Computed values

initially clean buckled-dimer Si(100)-p(2×2) with 13.5 F atoms added per nm², one impact of a neutral 25 eV Ne atom, normal incidence, aimed 0.1 Å from the highest Si atom, on a line passing 1.30 Å from an F 0.8 Å above the top and 1.50 Å from an F 0.6 Å above the top, slab at 0 K | RPBE molecular dynamics (remark: not checked against measurements; one trajectory, not a mean) | greatest depth of the Ne (below the host's highest atom, negative above it): -1.08 Å | greatest recoil energy of any of the slab's atoms: 7.88 eV